First-principles data

r²SCAN on HSE06 geometries predicts that lanthanum incorporated on the hafnium sublattice complexed with yttrium incorporated on the hafnium sublattice (LaHf–YHf) in monoclinic HfO2 (P2_1/c) (charge -1, spin 1/2, about C1 symmetry, nucleus: La with 7 O at 2.24 to 2.44 Å, part of the defect, 2.3 Å from the atom with the most spin) (remark: this charge is never the stable one; the isotropic part lacks core polarization) has an isotropic ¹³⁹La hyperfine coupling a of 188 MHz and an axial ¹³⁹La hyperfine coupling b (A∥ = a + 2b) of 57.3 MHz.
transition-state theory on PBEsol with r²SCAN+rVV10's prefactor predicts that a single W atom adsorbed at the B step edge (triangular microfacet) of Os(0001) (remark: the same calculation in r2SCAN+rVV10 missed its lab check on barriers; the prefactor is assumed, and may be tenfold off) has a rate per path of descending the step by exchange (25 °C) of 5.6e-06 s⁻¹, a rate per path of descending the step by exchange (100 °C) of 0.020 s⁻¹, a rate per path of descending the step by exchange (250 °C) of 220 s⁻¹ and a rate per path of descending the step by exchange (400 °C) of 39000 s⁻¹.
rev-vdW-DF2 predicts that an adlayer of atomic C on Ir(100) (1.19 nm² cell) (remark: the surface itself rearranges; lies above a mixture of thinner and denser layers in rev-vdW-DF2; may be far too high, as forms that rebuild the surface were set aside) has a work function (13.4 per nm²) of 5.36 eV and a mean Bader charge per adsorbate (13.4 per nm²) of -0.53 e.
DFT (r2SCAN) predicts that an O atom (bonded to 3 In and 1 Ga; 3.18 Å from the defect) at interstitial H (charge -1; as H on metal; nearest metals Ga at 1.6 Å, Ga at 2.0 Å, Ga at 2.9 Å, Ga at 3.0 Å and In at 3.1 Å) in amorphous oxide of In and Ga in the atomic ratio 1:2 (remark: such values missed their lab check; a learned potential made the glass; usually not the lowest form at this charge; the sign means little, as η is near 1) has a quadrupole coupling C_Q of ¹⁷O of 2.10 MHz and a field-gradient asymmetry η of 0.93.